Computed values

According to r2SCAN, Zr2NiPt (P2_1/m, no. 11) has an elastic constant (C44) of 80.6 GPa, an elastic constant (C55) of 31.1 GPa, an elastic constant (C66) of 85.5 GPa, an elastic constant (C15) of 25.1 GPa, an elastic constant (C25) of -7.6 GPa and an elastic constant (C35) of -11.8 GPa.
According to r2SCAN+rVV10, C8H18Cd2Cl4N2O6 (P2_1/c, no. 14) has an elastic constant (C46) of 3.8 GPa.